First-principles data

At the GGA-PBEsol level, silver chromium dioxide (space group C2/m, No. 12) (on the lattice of NaCrO2) shows a magnetization M of 0.00 μ_B/atom. According to r²SCAN, YNiBO<sub>4</sub> (space group Pnma, No. 62) has a magnetization M of 0.00 μ_B/atom. According to r2SCAN+rVV10, Sr2MnRePb4 (space group I-4m2) has a magnetization M of 0.53 μ_B/atom. At the r²SCAN level, TiNbO<sub>4</sub> (space group I-4m2, No. 119) shows a magnetization M of 0.13 μ_B/atom. According to WC, manganous sulfide (space group P6<sub>3</sub>/mmc, No. 194) has a magnetization M of 0.00 μ_B/atom. According to revPBE, elemental manganese (space group Im-3m, No. 229) (remark: not the ground state; doubtful) has a magnetization M of 0.90 μ_B/atom. At the DFT-LDA level, Ga<sub>3</sub>V<sub>3</sub>As<sub>8</sub> (space group P-6, No. 174) shows a magnetization M of 0.00 μ_B/atom. According to DFT-LDA, V<sub>2</sub>SeTe<sub>3</sub> (space group P-3m1, No. 164) has a magnetization M of 0.24 μ_B/atom.